DFT results

When the band of the antisymmetric Ge-O stretch of OH bonded to Ge (one mode per cell) at the reacting site before the step Ge-O-H* + HfCl4 → Ge-O-HfCl3* + HCl (earlier: GeCl4 binds at O-H and loses Cl as HCl, then H2O replaces the grafted group's Cl with OH, releasing HCl (three times)) on α-cristobalite SiO2(101) with 4.9 single silanols per nm² (1.6 nm² cell) is calculated with rev-vdW-DF2, the average length of the stretching bonds is 1.762 angstrom.